Calculated properties

[r2SCAN+rVV10] Ir(111) slab with a p(2×2) array of O adatoms in threefold fcc positions (¼ monolayer), Br atom (bonded to Si, and to Ir of the surface; one of 3 alike) of intact adsorbed SiBr4, at a coverage of 0.98/nm² (remark: at best metastable, as a reacted form is lower): interatomic distance between bonded Br and Si atoms = 2.52 Å, Br–Ir(surf) bond length = 2.51 Å, height relative to the topmost heavy atom of the surface before adsorption = 1.3 Å